Calculated properties

crystal, system, method, remark, isotropic ²⁹Si hyperfine coupling a [MHz], axial ²⁹Si hyperfine coupling b (A∥ = a + 2b) [MHz]
diamond cubic Si, "Co interstitial adjacent to a substitutional Ge impurity, charge +1, spin 1, about C2v symmetry, nucleus: Si with 4 Si at 2.35 to 2.39 Å and 1 Co at 2.42 Å, 2.42 Å from the atom with the most spin, mean of 2 alike", PBEsol on HSE06 geometries, the isotropic part lacks core polarization, -3.69, 2.09